Crystal & Symmetry & Method & Remark & Mean electron effective mass [m_e] \\
\hline
Ag8SF6 & R-3 & r²SCAN+rVV10 & doubtful: the gap is so narrow that the bands may be inverted & 0.36 \\
Al3GaSb3P & R3m & HSE06 & - & 0.16 \\
Cs5CuSb2 & R-3m & r2SCAN & - & 0.23 \\
TiSHI & No. 160 & TASK & - & 1.29 \\
intermetallic LiNbOsPb & No. 216 & WC & - & 0.41 \\
Cs2Sn2Br4ClI & No. 38 & EV93 & - & 0.21 \\
strontium gold nitride (Sr2AuN) & No. 160 & WC & - & 0.16 \\
B4As3P & No. 215 & AM05 & - & 0.31 \\
RbNaPtC2 & P3m1 & PBEsol & - & 0.20 \\
barium cadmium tin oxide (BaCd3Sn2O8) & No. 6 & r²SCAN+D3(BJ) & - & 0.24 \\
calcium aluminum tantalum oxide (Ca2AlTaO6) & No. 148 & MS0 & - & 1.28 \\
GaAl4P5 & Imm2 & r2SCAN & doubtful & 0.33 \\
AlGeO3 & No. 162 & SCAN & - & 0.42 \\
CuC2N3 & No. 63 & r²SCAN+D3(BJ) & - & 0.37 \\
YLuPAsO8 & No. 119 & r2SCAN & - & 0.56 \\
scandium indium yttrium nitride (Sc2InY2N5) & No. 107 & r2SCAN & - & 0.28 \\